Simulation summary

PET-OMAD-S (machine-learned potential) gives NbTaC2 (P4/mmm) a lowest Γ-point phonon frequency excluding acoustic modes (imaginary reported as negative) of 132.1 cm-1.
PET-MAD-S 1.6+D3(BJ) (machine-learned potential) gives Cs4BiTaH12 (P-3m1) a bulk modulus B_0 of 15 GPa.
PBEsol predicts that Zn₂AsI (R3m) (-1% isotropic strain within the (0001) plane) has a length of lattice vector a of 4.115 Å, a lattice parameter c of 21.59 Å, a ρ of 5.234 g/cm^3, a nearest-neighbor distance averaged over all atoms of 2.459 Å, a minimum first-shell coordination distance d_min of As of 2.345 Å and a largest As–ligand distance in the first coordination shell of 2.377 Å.
PBE+D3(BJ) predicts that ordered Hg₀.₅Zn₀.₅S (P3m1) (+1% (101̄0) biaxial strain, out-of-plane dimension fixed) (remark: without LO-TO splitting) has a highest-frequency Γ mode without LO–TO splitting of 320 cm-1.
r2SCAN gives SiSI₂ (C2/m) a DOS within ~0.2 eV of E_F of 0.442 states/eV per atom.
PBE predicts that Cr₅BSi₃ (P6₃/mcm) has a formation energy of -0.33 eV/atom.
WC predicts that ScB2N3 (P3m1) (remark: doubtful: it includes the strain energy of another functional's geometry) has a formation energy of -0.69 eV/atom.
r2SCAN predicts that a sheet of Ge2PBr (-1.2% biaxial strain in its plane) has a CBM depth below vacuum of 4.28 eV.